Calculated properties

At the r2SCAN level, Sr7Zr(BO3)6 (R-3) shows a shear modulus of 38 GPa and a Young's modulus of 89 GPa. At the r2SCAN level, CdNaKP2O7 (P21/c) shows a shear modulus of 15 GPa and a Young's modulus of 37 GPa.